Simulation summary

HSE06 gives the nitrogen–yttrium complex (N_O–Y_Hf) in monoclinic HfO2 (space group P21/c) (charge -1, spin 1/2, on the O site with 4 Hf at a mean 2.20 Å, about C1 symmetry, nucleus: Hf with 6 O at 2.06 to 2.24 Å and 1 N at 2.22 Å, 2.22 Å from the atom with the most spin) (remark: this charge is never the stable one) a spin density integrated over the atom's Voronoi cell of -0.007 electrons, a PAW-sphere s spin population of the atom of -0.001 electrons, a l = 1 component of the spin population in the atom's PAW sphere of -0.001 electrons and an integrated d spin density inside the atomic PAW sphere of -0.008 electrons.